Au4In2Sb (space group P2_1/m, monoclinic), neutral native In interstitial, 28-atom simulation cell; r2SCAN+D3(BJ)-ATM; density of states within about 0.4 eV of the Fermi energy: 0.369 states/eV per atom
Ti5VAu2 (space group P-4m2), neutral V vacancy, 32-atom cell; vdW-DF-C09; density of states within about 0.4 eV of the Fermi energy: 1.144 states/eV per atom
Zr2Sn (space group P6_3/mmc, hexagonal), Zr-site Hf (11-fold site), 1 in every 24 substituted; HSE06; density of states within about 0.4 eV of the Fermi energy: 0.387 states/eV per atom
AuAl (space group P4/nmm, tetragonal), neutral Au vacancy, 32-atom simulation cell; N12; density of states within about 0.4 eV of the Fermi energy: 0.271 states/eV per atom